| crystal | space group | method | result |
|---|---|---|---|
| monoclinic Ni₂Ru | C2/m, No. 12 | r²SCAN | average Bader volume of Ni 10.6 Å3; average Bader volume of Ru 13.7 Å3 |
| monoclinic Cd₂K₂OSe₂ | C2/m, No. 12 | r2SCAN+rVV10 | average Bader volume of K 20.8 Å3; average Bader volume of Cd 19.8 Å3; average Bader volume of O 17.5 Å3; average Bader volume of Se 36.9 Å3 |
| monoclinic C₁₈H₁₄N₂O₂S₂ | P2₁/c, No. 14 | r2SCAN+rVV10 | average Bader volume of C 9.4 Å3; average Bader volume of H 6.1 Å3; average Bader volume of O 14.3 Å3; average Bader volume of N 15.7 Å3; average Bader volume of S 25.2 Å3 |
| orthorhombic Mo₂NbW₃ | Imma, No. 74 | r²SCAN | average Bader volume of Nb 14.1 Å3; average Bader volume of W 16.9 Å3; average Bader volume of Mo 16.0 Å3 |